Calculated properties

Ag2SnSe3 (Imm2), (010) surface, 12.6 Å film by PET-OMat-S (machine-learned potential) => surface energy σ 0.15 J/m^2
Ni2AgCuAl6(11-20) slab (#156), 6.2 Å thick by r2SCAN => surface energy σ 1.39 J/m^2
CrPd3Cu3(0001) slab (#176), 6.6 Å thick by r2SCAN (remark: not the ground state) => surface energy σ 1.45 J/m^2
potassium tin tribromide (KSnBr3) (#63), (100) surface, 8.6 Å thick by r2SCAN (remark: doubtful: it includes the strain energy of another functional's geometry) => surface energy σ 0.17 J/m^2
YHg3(10-10) slab (#194), 11.3 Å thick by r2SCAN+SOC (remark: doubtful: it includes the strain energy of another functional's geometry) => surface energy σ 0.84 J/m^2
Pd3InSn(100) slab (#12), 9.7 Å thick by SevenNet-0 (machine-learned potential) => surface energy σ 0.72 J/m^2
TaTcIrAl (F-43m), (110) surface, 10.9 Å film by LDA (remark: doubtful: it includes the strain energy of another functional's geometry) => surface energy σ 2.99 J/m^2
CaScNi2Al4 (Amm2), (010) surface, 6.0 Å film by HSE06 (remark: doubtful: it includes the strain energy of another functional's geometry) => surface energy σ 1.58 J/m^2
K2MnHgCl6(110) slab (#2), 3.6 Å thick by HISS (remark: not the ground state; doubtful: it includes the strain energy of another functional's geometry) => surface energy σ 0.13 J/m^2
Ir2CoPt(11-20) slab (#160), 4.0 Å thick by MACE-MPA-0 (machine-learned potential) => surface energy σ 2.47 J/m^2
PtAu5(010) slab (#65), 11.9 Å thick by PET-OMat-S (machine-learned potential) => surface energy σ 0.93 J/m^2
In2SeS(110) slab (#31), 11.4 Å thick by vdW-DF3-opt1 (remark: doubtful: it includes the strain energy of another functional's geometry) => surface energy σ 0.81 J/m^2